DFT results

LiZrRuH₆ [F4̄3m, no. 216]; r2SCAN; ΔE_f -0.38 eV per atom
Li₂ZnSnSe₄ [Pc, no. 7]; r²SCAN+rVV10; ΔE_f -0.93 eV per atom
Lu₂Rh₃Ge [P6₃/mmc, no. 194]; r2SCAN; volume per atom 17.0 Å³/atom
YPd₃S₄ [Pm3̄n, no. 223], treated as non-magnetic; r2SCAN; ΔE_f -1.05 eV per atom
Fe₂IrPt [P4/mmm, no. 123]; PBE; volume per atom 13.6 Å³/atom
Cs₂AgCeI₆ [Fm3̄m, no. 225]; r²SCAN+U; ΔE_f -1.48 eV per atom
CuCdPd₂O₄ [P4₂/mmc, no. 131]; r2SCAN; volume per atom 11.5 Å³/atom
FeScO3 [R3m]; r²SCAN+U; ΔE_f -2.77 eV per atom
VOF [P21/c]; r2SCAN; ΔE_f -2.93 eV per atom
MnSbO4 [P21/c]; r²SCAN+U; volume per atom 11.3 Å³/atom
ordered CsK₂As₀.₅P₀.₅ [P4/mmm, no. 123]; r²SCAN+rVV10; volume per atom 33.4 Å³/atom
ZrMnCoRh [F4̄3m, no. 216]; r2SCAN; largest site-resolved magnetic moment 3.88 μB; magnetic polarization J 0.98 T; absolute value of the spin polarization at E_F 60 %; energy of the lowest non-ferromagnetic order relative to the ferromagnetic state 96.8 meV per magnetic atom
Mn₂TiRuO₆ [R3, no. 146]; HSE06; volume per atom 10.9 Å³/atom
Li3TiAg4 [P4/nmm]; r2SCAN; net magnetization 0.00 μB/atom
VW₈P [Imm2, no. 44], treated as non-magnetic; r2SCAN; ΔE_f -0.15 eV per atom
MnFeP [P6₃mc, no. 186]; r2SCAN; volume per atom 12.0 Å³/atom
LiSrAs [Pnma, no. 62]; r2SCAN; ΔE_f -1.21 eV per atom
FeTaV₂O₈ [Immm, no. 71]; r²SCAN+U; net magnetization 0.00 μB/atom
Li4Pt3O8 [R-3m], compare: mixture; LDA; V_0 (LDA) 10.16 Å³/atom; E_form calculated within the LDA -1.421 eV per atom
Sr₅Co₂Fe₂O₁₁ [Immm, no. 71]; r²SCAN+U; mass density 5.25 g/cc
CaCrF₄ [P4/mcc, no. 124]; r2SCAN; volume per atom 13.8 Å³/atom
NaTi₂Se₃ [P3̄m1, no. 164]; r2SCAN; volume per atom 20.6 Å³/atom
SrPdTl2 [Cmcm]; r2SCAN; bulk modulus K 48 GPa
ordered W₀.₅Mo₀.₅Te₂ [P6̄m2, no. 187]; r2SCAN; ΔE_f -0.20 eV per atom